Computed values

[PBE0] HfZrO4 (space group Pc), La on Hf's site next to W on Hf's site, an ordered alloy (remark: some electrons of La_Hf–W_Hf(-4) may be the host's own): (−2/−4) defect level above the top of the valence band = 5.42 eV
[r²SCAN+rVV10 with HSE06 band edges] RbMgAsI6 (space group P312), hydrogen in an interstitial position: (0/−1) defect level above the top of the valence band = 1.46 eV, (0/−1) defect level below the bottom of the conduction band = 1.76 eV